{"compound": "CuInSi2O6", "space_group": "R3, #146", "system": "(0001) plane strained biaxially by +1%", "method": "GGA-PBEsol", "remark": "doubtful: the gap is so narrow that the bands may be inverted", "directionally averaged hole effective mass (harmonic mean) [m_0]": 3.783}
{"compound": "Li2HgSiSe4", "space_group": "Pmn2_1, #31", "method": "GGA-PBEsol", "remark": "doubtful", "directionally averaged hole effective mass (harmonic mean) [m_0]": 0.733}
{"compound": "Li4CdN2", "space_group": "C2/m, #12", "system": "(0001) biaxial strain, ε_∥ = +2.4%, ε_⊥ = 0", "method": "r²SCAN", "directionally averaged hole effective mass (harmonic mean) [m_0]": 1.206, "median energy of optical transitions [eV]": 4.061, "E_strained − E_unstrained [meV atom⁻¹]": 5.063, "half-trace of the in-plane stress tensor (compression negative) [GPa]": 3.598}
{"compound": "RbLi3Ta4O12", "space_group": "Im-3, #204", "method": "r²SCAN", "remark": "doubtful", "directionally averaged hole effective mass (harmonic mean) [m_0]": 2.614}
{"compound": "Li2InNiF8", "space_group": "Cmmm, #65", "method": "r2SCAN+rVV10", "remark": "doubtful", "directionally averaged hole effective mass (harmonic mean) [m_0]": 4.359}
{"compound": "face-centered cubic Xe", "method": "LDA", "directionally averaged hole effective mass (harmonic mean) [m_0]": 1.421}
{"compound": "MgTiN2", "space_group": "Pnma, #62", "method": "r²SCAN", "directionally averaged hole effective mass (harmonic mean) [m_0]": 0.389}
{"compound": "NaSnF2Br", "space_group": "P21/m", "method": "LDA", "remark": "doubtful", "directionally averaged hole effective mass (harmonic mean) [m_0]": 1.394}
{"compound": "ScBr2I", "space_group": "C2/m, #12", "system": "(001) plane strained biaxially by -2.4%", "method": "r2SCAN+D3(BJ)", "directionally averaged hole effective mass (harmonic mean) [m_0]": 0.761, "E_strained − E_unstrained [meV atom⁻¹]": 6.457, "half-trace of the in-plane stress tensor (compression negative) [GPa]": -1.282}
{"compound": "C16H30Si2", "space_group": "P-1", "system": "at 1 GPa", "method": "r2SCAN+D4", "directionally averaged hole effective mass (harmonic mean) [m_0]": 2.637}
{"compound": "Si2CN4", "space_group": "Aea2, #41", "system": "[010] axis strained uniaxially by -1%", "method": "r2SCAN+rVV10", "remark": "doubtful", "directionally averaged hole effective mass (harmonic mean) [m_0]": 2.091}
{"compound": "AsSeBr", "space_group": "P63mc", "method": "rev-vdW-DF2", "directionally averaged hole effective mass (harmonic mean) [m_0]": 0.725, "G_Hill [GPa]": 16.15, "aggregate Young's modulus Y (VRH) [GPa]": 40.74, "elastic constant C11 [GPa]": 75.05, "elastic constant C12 [GPa]": 25.93}